First-principles data

Within DFT (PBEsol), a neutral Al vacancy (next to 12 Al, 1 Ca and 1 Rh) in CaRhAl11 in P-1 (26-atom cell, from the pure elements) is found to have a formation energy E_f of 0.92 eV. Within HSE06 hybrid DFT, a neutral P-on-As antisite in HfZrAsP in P-3m1 (32-atom cell, from the pure elements) (remark: doubtful: it includes the strain energy of another functional's geometry) is found to have a formation energy E_f of -0.20 eV. A neutral native sulfur interstitial (S(i)) in triclinic Sr2B2S5 in #1 (36-atom cell, from the pure elements) was studied in HSE06 hybrid DFT, where its formation energy E_f equals 0.25 eV. Within TM, neutral hydrogen at an interstitial site (H(i)) in tetragonal Ti2Ge in #129 (24-atom cell, Ti-rich) (remark: doubtful: it includes the strain energy of another functional's geometry) is found to have a formation energy E_f of -0.67 eV.